Calculated properties

* diamond cubic Si [Fd-3m], interstitial N, charge 0, Cs symmetry, local vibrational mode: the 3rd highest of 4, mostly of atoms other than the defect's N: HSE06 at r²SCAN's lattice harmonic wavenumber for a supercell of 64 lattice sites with single-k-point sampling 547 cm⁻¹